Computed values

Task: estimate the DFT-r2SCAN result for an In atom (bonded to 6 O; 3.07 Å from the defect) at an O vacancy holding two H (charge +2; as one H on metal and a hydroxyl; the missing O was bonded to 2 In and 2 Ga; nearest metals Ga at 1.8 Å, In at 2.0 Å, Ga at 2.4 Å, In at 2.6 Å and In at 3.7 Å) in amorphous InGaZnO4 (cooled at 270 K/ps) (remark: such values missed their lab check, which had only other elements; a learned potential made the glass).
Answer: quadrupole coupling constant C_Q of ¹¹⁵In 240 MHz and ηQ 0.23